Compound; Symmetry; Case; Functional; Remark; Lattice thermal conductivity at 300 K with a boundary scattering length of 20 nm [W/(m K)]; Lattice thermal conductivity at 300 K with a boundary scattering length of 100 nm [W/(m K)]; Lattice thermal conductivity at 300 K with a boundary scattering length of 1000 nm [W/(m K)]
3C-SiC; F-43m, #216; erbium replacing silicon, defects of charge -1 at 1 × 10²⁰ cm⁻³, no scattering by free electrons or holes; PBEsol (partly with r2SCAN force constants) + T-matrix and Boltzmann transport; "the same calculation in r2SCAN missed its lab check on dopants that give free carriers; the defect's scattering is probably a little low; from a small supercell, whose images affect the defect strongly"; 29.8; 64.4; 96.4